DFT results

r²SCAN predicts that a Zn atom (neighbours O at 1.88, 1.92 and 2.00 Å; nearest metal Ga at 3.10 Å; 2.35 Å from the defect) at an O vacancy (charge +1; the missing O was bonded to 1 In, 1 Ga and 1 Zn; nearest metals Ga at 1.9 Å, Zn at 2.3 Å, In at 2.5 Å, Ga at 3.2 Å and Zn at 3.2 Å) in a-InGaZnO (In:Ga:Zn = 1:2:1) (remark: a learned potential made the glass; this form is never the stable one in HSE06) has a l = 0 component of the spin population in the atom's PAW augmentation sphere of 0.003 electrons, a p-orbital spin population in the atom's PAW sphere of 0.003 electrons and a l = 2 spin population in the atom's PAW augmentation sphere of 0.005 electrons.